Computed values

At the HSE06 hybrid DFT level, the Al_{Hf}-H_{i} associate in polar orthorhombic HfO2 (space group Pca21, orthorhombic) (charge -1, spin 1/2, about C1 symmetry, nucleus: Hf with 7 O at 2.05 to 2.44 Å, with the most spin) (remark: hardly checked against measurements for such a metal; this charge is never the stable one; the electron may be partly the host's own; the orbital term is left out, and may be large; the isotropic part lacks core polarization) shows a Hf-177 isotropic HFCC of -4.55 MHz and a ¹⁷⁷Hf anisotropic hyperfine parameter b (A∥ = a + 2b) of 6.37 MHz.

According to r2SCAN meta-GGA, an O atom (bonded to 1 In, 1 Ga and 1 Zn; 2.46 Å from the defect) at an O vacancy (charge +2; the missing O was bonded to 1 In, 2 Ga and 1 Zn; nearest metals In at 2.3 Å, Ga at 2.3 Å, Ga at 2.4 Å, Zn at 2.9 Å and Ga at 3.0 Å) in amorphous oxide with a metal composition of In:Ga:Zn = 3:2:1 (remark: not checked against measurements; a learned potential made the glass; without the cell's charged background, about 0.2 eV higher per unit of positive charge; with the core hole its sign may differ) has an initial-state chemical shift of the O 1s binding energy from its mean in the defect-free film of 0.03 eV and an O 1s BE shift (initial state only, same atom, defective minus pristine) of 0.21 eV.

At the r2SCAN meta-GGA level, the Ti_{Si}-V_{N} associate in β-Si3N4 (space group P63/m, hexagonal) (N site, CN = 3 (Si), d_avg = 1.73 Å, M = 0 μB (q = -1), 1 μB (q = -2), metastable at q = -2) (remark: such values missed their lab check) shows a lattice relaxation energy in charge state -1, starting from the relaxed structure of charge state -2 of 0.62 eV, a Huang-Rhys parameter for charge state -1, from the relaxed geometry of charge state -2 of 8.4, an effective harmonic phonon energy of the q = -1 potential energy curve in the -1/-2 configuration coordinate diagram of 61 meV, a lattice relaxation energy in charge state -2, starting from the relaxed structure of charge state -1 of 0.63 eV, a Huang-Rhys parameter for charge state -2, from the relaxed geometry of charge state -1 of 8.5 and an effective harmonic phonon energy of the q = -2 potential energy curve in the -1/-2 configuration coordinate diagram of 61 meV.

According to r2SCAN meta-GGA, the Hf_{La}-Si_{La} associate in hexagonal La2O3 (space group P-3m1, trigonal) (net charge +2 e) (remark: such values missed their lab check) has an initial-state shift in O 1s core-electron binding energy (ΔCEBE) from its perfect-crystal value, for a single atom 4.4 Å from the defect center of -0.25 eV.

At the r²SCAN+rVV10 level, a free-standing ZrO2 slab (parent phase: monoclinic P21/c, orientation: (111), cation layers: 6) (bare slab, 2 Al_Zr + 1 V_O per 49 Å² cell, Al in the middle layers) (remark: not checked against measurements) shows a reaction energy for Al doping from corundum with monoclinic ZrO2 as the by-product of 1.597 eV per Al and an absolute change in vacuum-level offset upon doping of 0.40 eV.

According to harmonic transition-state theory on rev-vdW-DF2, the reaction H2O* + I* → HI* + OH* on Si/Ti-terminated Ti5Si3(0001) (remark: this method missed its lab check on barriers; the program warned about an electronic state; only an estimate, as no saddle converged) has a lg(kf/s⁻¹) at 200 °C, site-normalised, unit coverages of -1.1, a lg(kf/s⁻¹) at 300 °C, site-normalised, unit coverages of 1.3, a lg(kf/s⁻¹) at 400 °C, site-normalised, unit coverages of 3.0 and a log10(k_rev/s⁻¹) at 300 °C, per site at unit coverages of 6.1.

At the HSE06 hybrid DFT level, an O vacancy in the near-interface region of SiO2 on strained Si0.75Ge0.25(110) (matched to Si) (interface 1, depth 4.3 Å into a-SiO2, 2 silicon neighbors) (remark: one site in one model; one charge is only metastable; this method missed its lab check) shows a trap energy ET − EV for the +2/+1 transition, with respect to the Si0.75Ge0.25 valence band of -0.54 eV, a thermodynamic transition level (+2/+1), energy below the conduction band edge of Si0.75Ge0.25 of 1.44 eV, a Fermi level above the amorphous SiO2 VBM at which charge states +2 and +1 have equal formation energy of 3.28 eV, a depth of the (+2/+1) defect level below the conduction band edge of amorphous SiO2 of 4.20 eV, a trap energy ET − EV for the +2/0 transition, with respect to the Si0.75Ge0.25 valence band of -1.60 eV and a thermodynamic transition level (+2/0), energy below the conduction band edge of Si0.75Ge0.25 of 2.50 eV.

At the ωB97M-V/SMD//B3LYP-D4 level, the third intermediate (INT3) in the aqueous cleavage of the Si-N bond of Si(CH3)2(NH2)-NHSiH3, a cluster model of SiCN, by the H2F3⁻ anion (3 further explicit waters, etchant at 1 mol/L, associative path; at this point: adduct) shows a bond order (Wiberg) of the Si–N linkage to the departing fragment of 0.35, a partial charge on the central Si from IAO population analysis of 1.65 e and a partial charge on the leaving nitrogen from intrinsic atomic orbital analysis of -0.94 e.

According to r²SCAN+rVV10, a single Ag adatom on the clean (0001) surface of α-quartz SiO2, reconstructed into siloxane bridges (remark: this method missed its lab check on barriers; the search for paths was incomplete; a saddle lies slightly off the traced path) has an activation energy for surface diffusion by hopping, second-lowest-barrier direction of 0.068 eV.

At the r²SCAN+rVV10 level, polar orthorhombic (Pca21) Hf0.5Zr0.5O2 with Mg on 6.25% of the cation sites and compensating vacancies on 3.12% of the O sites ((111) film at 0% biaxial strain, one quasi-random Hf15Zr15Mg2O62 cell, lowest unconstrained path found for polarization reversal in 32 formula units) (remark: not checked against measurements) shows a polarization switching barrier of 26.4 meV per formula unit.

According to r2SCAN meta-GGA, an O atom (bonded to 1 Ga and 3 Zn; 2.72 Å from the defect) at an O vacancy with one H 3.8 Å away (charge -1; as H on metal; the missing O was bonded to 1 In, 1 Ga and 2 Zn; the metals nearest to the vacant site are Zn at 1.6 Å, In at 1.6 Å, Zn at 2.1 Å, Zn at 2.4 Å and Ga at 2.9 Å) in amorphous In-Ga-Zn oxide (In:Ga:Zn = 1:1:4) (remark: not checked against measurements; a learned potential made the glass; it may ionize in a larger cell; metals trap two of the electrons, and in HSE06 such forms are almost never as stable as charge +1; without the cell's charged background, about 0.2 eV higher per unit of positive charge; with the core hole its sign may differ) has an initial-state chemical shift of the O 1s binding energy from its mean in the defect-free film of 0.65 eV and an O 1s BE shift (initial state only, same atom, defective minus pristine) of -0.03 eV.

At the DFT (PBEsol) level, Ti substituting for Si at the coincidence interface of tetragonal WSi2(110) with Ti-terminated TiN(111) (1 solute per 0.71 nm², 4:9 surface unit cell match, twist angle 0.2°, TiN strain 1.2% and 0.4%) (remark: not checked against measurements; an idealized interface, with no sites tried inside the TiN) shows an impurity segregation energy at the most favourable site with respect to a substitutional lattice site in bulk WSi2 (negative = exothermic) of -0.74 eV.

At the DFT (PBEsol) level, zinc blende GaN co-doped with 25% Be and 25% Sn on the cation sites (fully relaxed, single Ga24Be12Sn12N48 SQS) (remark: not checked against measurements) shows an a lattice parameter of 4.481 Å.

At the PBEsol on rescaled r²SCAN geometries level, a free-standing 1.46 nm thick (110) film of OsSi (space group Pm-3m) (7 atomic layers, 300 K, current along [1-10]) (remark: not checked against measurements) shows a width-normalized ballistic conductance of 7.76 G₀/nm, a ballistic conductance per unit cross-sectional area of 0.413 ×10¹⁵ S/m², a ballistic conductance per unit area relative to bulk of 0.879 and a bulk-normalized conductivity (CRTA, same τ as bulk) of 0.441.

At the r2SCAN meta-GGA level, interstitially incorporated Sn in amorphous Si4O5N2 (charge state q = +2, lowest-energy site per supercell, averaged over supercells) (remark: this method missed its lab check; a learned potential made the glass) shows a nearest-neighbor distance of Sn of 2.13 Å.

At the optB88-vdW//rev-vdW-DF2 level, OH adsorbed on the Mo(321) surface with 1.8 preadsorbed acetylacetonate ligands per nm² (1.67 nm² cell, acac: acetylacetonate) (remark: the same calculation in rev-vdW-DF2 missed its lab check on clean surfaces; the layer has a lower arrangement that the search missed; the clean surface's cell may differ in width) shows an E_ads − E_ads(clean surface), positive if weaker of 0.01 eV.

According to binary-encounter-Bethe (BEB) theory on G0W0 levels//ωB97X-D3(BJ), gaseous InMe2I (name: iododimethylindium) (remark: not checked against measurements) has a total electron ionization cross section at 70 eV of 16.6 Å², a total electron ionization cross section at 100 eV of 15.7 Å², a total electron ionization cross section at 200 eV of 12.1 Å², a total electron ionization cross section at 500 eV of 7.07 Å² and a total electron ionization cross section at 1000 eV of 4.29 Å².

According to r2SCAN meta-GGA, GaSb (space group F-43m, cubic) (pulled along [111] under a steady isostatic pressure of 4 GPa, otherwise free to deform, stress and strain zeroed after pressurization) has a transverse strain ε⊥ orthogonal to [1-10] and the load under an applied tensile strain of 1% of -0.2 %, a transverse strain ε⊥ orthogonal to [1-10] and the load under an applied tensile strain of 2.5% of -0.6 %, a transverse strain ε⊥ orthogonal to [1-10] and the load under an applied tensile strain of 5% of -1.0 %, a transverse strain ε⊥ orthogonal to [1-10] and the load under an applied tensile strain of 7.5% of -1.4 %, a transverse strain ε⊥ orthogonal to [1-10] and the load under an applied tensile strain of 10% of -1.8 % and a transverse strain ε⊥ orthogonal to [1-10] and the load under an applied tensile strain of 12.5% of -2.1 %.

At the r²SCAN on HSE06 geometries level, the Si_{Al}-Zn_{Al} associate in alpha-Al2O3 (defect charge -1, electron spin 1/2, point symmetry ~C1) (remark: this charge is never the stable one) shows a N↑ − N↓ summed over all Al atoms of 0.04 electrons, a N↑ − N↓ summed over all O atoms of 0.45 electrons, a N↑ − N↓ summed over all Si atoms of 0.51 electrons and a N↑ − N↓ summed over all Zn atoms of 0.00 electrons.

At the r2SCAN meta-GGA level, 4H-SiC (P63mc) with Zn on 6.25% of the Si sites (3.0×10²¹ cm⁻³) (periodic array of neutral dopants, site beside 4 C (hexagonal), at the undoped r2SCAN lattice, site symmetry 3m, no spin-orbit coupling) (remark: not checked against measurements; another form is close in energy, and other methods may prefer it; its carriers are neither clearly free nor bound) shows a shift on doping of the fourth-lowest level into which the conduction band edge splits (minority spin) of 0.684 eV and a spectral weight of the fourth-lowest level into which the conduction band edge splits (minority spin) of 9 %.

According to r²SCAN with semicore states, an O atom (bonded to 2 Ga and 2 Zn at 1.90 to 2.05 Å) in amorphous oxide with a metal composition of In:Ga:Zn = 2:1:2 (pristine structure from quench run 6) (remark: such values missed their lab check; a learned potential made the glass) has a C_Q (e²qQ/h) of ¹⁷O of -2.37 MHz.

According to PBEsol on HSE06 geometries, Cl_{O} in C-type Y2O3 (charge -1, spin 1, about C1 symmetry, nucleus: Y with 5 O at 2.17 to 2.38 Å and 1 Cl at 2.64 Å, 3.96 Å from the atom with the most spin) (remark: hardly checked against measurements for such a metal; the orbital term is left out, and may be large; the isotropic part lacks core polarization) has a ⁸⁹Y Fermi contact coupling a_iso of -36.8 MHz and an A_dip(⁸⁹Y) (A∥ = A_iso + 2A_dip) of -1.79 MHz.

According to HISS, substitutional P_Si near the interface of HfO2 with an Si(001) substrate (at a depth of 0.4 Å in Si, measured from interface 1 between its upper (001) face and HfO2) (remark: one site in one model; shallow levels aren't counted; includes a wider rearrangement of the stack) has a q(EF = E_VBM), Si of 1 e and an equilibrium charge state at EF = EC in Si of -1 e.

According to RPBE on rescaled r²SCAN geometries, an isolated [10-10] wire in vacuum, 1.02 nm in diameter, of Ti (space group P63/mmc, hexagonal) (periodic cell containing 24 atoms) has a max. site magnetic moment of 0.95 μ_B, a lowest site magnetic moment (largest moment taken as positive) of -0.95 μ_B and a summed site magnetic moments Σm_i per 24-atom cell of 0.00 μ_B.